Computed values

Crystal & Symmetry & System & Theory & Remark & Result \\
\hline
(0001) face of beta-Si$_3$N$_4$ carrying 6.0 NH$_2$ sites and 6.0 NH sites per nm² & - & band of the twist of NH2 bonded to Hf and Si (one mode per cell) at the reacting site after the step N-H* + Hf(NEtMe)4 → N-Hf(NEtMe)3* + HNEtMe, 1.5 nm² cell & PBEsol & such values missed their lab check in r2SCAN+rVV10; the product may have lower forms & ω$_{harm}$ 917 cm^-1 \\
ZrO$_2$:Lu,Ta (12.5 and 12.5 cat%, respectively) in the monoclinic P21/c phase & - & stress-free, one quasi-random Zr24Lu4Ta4O64 cell & r²SCAN+rVV10 & - & average AIM (Bader) charge of Lu 2.21 e; average AIM (Bader) charge of Zr 2.68 e; average AIM (Bader) charge of Ta 3.03 e; average AIM (Bader) charge of O -1.33 e \\
Mg-Nb co-doped wurtzite GaN with 16.7% Mg and 8.33% Nb on the cation sites & - & stress-free, one quasi-random Ga36Mg8Nb4N48 cell & r2SCAN & not checked against measurements & electromechanical coupling coefficient k_t² 3.0 % \\
Al3V & I4/mmm & interstitial Al, D022 structure & LAK + defect scattering theory & not checked against measurements; only the initial slope, as a whole at.% may add far less; may not be converged with the cell's size; a host atom left its site as it relaxed; may not be converged with the k-points & Δρ$_0$,avg/c in the dilute limit 184 μΩ cm per at.% \\
interstitially incorporated Co in amorphous Si$_2$N$_2$O & - & charge +1, mean over cells & HSE06 on r²SCAN geometries & not checked against measurements; a learned potential made the glass; the guest binds to a flaw of the glass in some cells & migration energy barrier to a distance of 10 Å, referenced to the lowest site 1.61 eV \\
adsorbed AlH(CH$_3$)Cl on Al-terminated Al$_3$Ti(110) & - & - & optB88-vdW//rev-vdW-DF2 & the same calculation in rev-vdW-DF2 missed its lab check; some starts fell apart, so it may be short-lived & ΔE$_{ads}$ (negative for stable adsorption) -1.75 eV; energy of formation from Al(s), CH$_4$(g), HCl(g) and H$_2$(g) -1.99 eV \\
Si-N bond-breaking reaction in wet etching of silicon nitride (modeled as a Si(OH)$_3$-NH$_2$ cluster) by aqueous OH⁻ with N(CH$_3$)$_4$⁺ & - & 3 further explicit waters, etchant at 1 mol/L, its parts already together, an alternative to the lowest path found, associative path & PBE0-D3(BJ)/SMD//B3LYP-D4 & this method missed its lab check; ωB97M-V's Si-N barriers are far below those from measured etch rates & Gibbs energy of activation at 25 °C taken as the largest increase from the reactants or any preceding minimum 62.3 kJ mol⁻¹ \\
a-InGaZnO (In:Ga:Zn = 1:3:2) & - & O atom (bonded to 1 In and 2 Ga; 3.30 Å from the defect) at an O vacancy holding one H (charge +1; as H on metal; the missing O was bonded to 2 Ga and 1 Zn; nearest metals Ga at 1.7 Å, Zn at 1.9 Å, Ga at 2.1 Å, Ga at 2.9 Å and In at 3.5 Å) & r2SCAN & such values missed their lab check; a learned potential made the glass & C_Q(¹⁷O) 4.57 MHz; quadrupolar asymmetry parameter η$_Q$ 0.54 \\
W(110) with 3.5 F/nm² on the terrace & - & etch step *WOF2 + *F → WOF3(g) (the W is an adatom, and takes F from the terrace), 1.13 nm² cell & RPBE//r²SCAN+rVV10 & not checked against measurements & reaction energy with the adsorbed products as the final state -0.17 eV; reaction energy to the most stable adsorbed product state found -0.40 eV \\
a-SiO$_2$ with a surface OH coverage of 4.1 per nm² & - & reaction O-H* + Ru(cymene)(chd) → O-Ru(cymene)(chd·H)* (Ru(cymene)(chd) = (1,3-cyclohexadiene)(p-cymene)ruthenium) at a full inhibitor layer of bis(dimethylamino)dimethylsilane (bound by SiMe2(NMe2)2 + H* → SiC4H12N* + C2H7N; 2.1 per nm²), 1.45 nm² cell, gas at 10 Pa & transition-state theory on optB88-vdW//r²SCAN+rVV10 & not checked against measurements; an unconfirmed saddle; one patch of a glass that a learned potential made; the slab has a lower form; with estimated vibrations & Arrhenius activation energy E$_a$ with the adsorbed state as initial state, T = 250 °C 1.77 eV; log10[k(250 °C)/s⁻¹] for the adsorbed precursor state reacting -5.1; common logarithm of the rate coefficient for the reverse process (per second) at 250 °C 11.1; log10 of the forward rate per site in s⁻¹ at 250 °C, ignoring the reverse reaction -9.7 \\
process HF + SiH$_2$F(SiH$_3$) → SiH$_2$F$_2$ + SiH$_4$ in the aqueous phase & - & undissociated molecules at 1 mol/L in pure water, no explicit solvent & DLPNO-CCSD(T)/CBS//B3LYP-D4 plus ωB97M-V/SMD solvation & checked against only a few measurements; the continuum hydrates HF too weakly & reaction Gibbs energy Δ$_r$G at 25 °C -144.3 kJ mol⁻¹ \\
a-InGaZnO (In:Ga:Zn = 4:2:3) & - & In atom (with a share of the trapped electrons; neighbours O at 2.17, 2.21 and 2.27 Å; nearest metal In at 2.89 Å; 3.73 Å from the defect) at interstitial H (charge -1; as a hydroxyl; nearest metals Zn at 2.4 Å, Zn at 2.4 Å, Ga at 2.5 Å, Zn at 2.6 Å and Ga at 2.8 Å) & r²SCAN ΔSCF & not checked against measurements; a learned potential made the glass; it may ionize in a larger cell; metals trap two of the electrons, and in HSE06 such forms are almost never as stable as charge +1; without the cell's charged background, about 0.2 eV higher per unit of positive charge & In 3d binding energy relative to the average for indium in the defect-free film -0.29 eV \\